DFT results

CoAsO4 (Pnc2, No. 30), Ir substitutional on Co, 1/4 substitution | LDA | theoretical electronic gap between occupied and empty levels 0.000 eV
TaSn2TiSe8 (P2/m, No. 10) | r2SCAN+rVV10 | DOS near EF (about ±0.4 eV) 0.283 states/eV per atom
(001)-oriented PbBa2 surface (Pnma, No. 62), 21.2-Å-thick slab | SG4 | work function φ 2.62 eV
chalcopyrite GaAgTe2, Lu substitutional on Ag, 1/8 substitution | r2SCAN (remark: doubtful: the k-mesh, or the interpolation on it, may be too coarse) | lattice parameter along the a axis 6.425 angstrom | unit cell dimension c 12.28 angstrom
(001)-oriented NiMoB2 surface (Pnma, No. 62), 13.4-Å-thick slab | MACE-MPA-0 (machine-learned potential) | surface formation energy 2.60 J/m²
Pt5Ti, (100)-cut slab, ca. 10 Å thick | HISS | DOS near EF (about ±0.2 eV) 0.514 states/eV per atom
Co2PdNiTe6 (R3), neutral Pd-on-Co antisite (next to 1 Pd and 6 Te), 30-atom cell | HSE06 | DOS near EF (about ±0.4 eV) 0.447 states/eV per atom
Ag4HfMg5 (P4/mmm, No. 123) | MS-PBEl | theoretical energy band gap 0.00 eV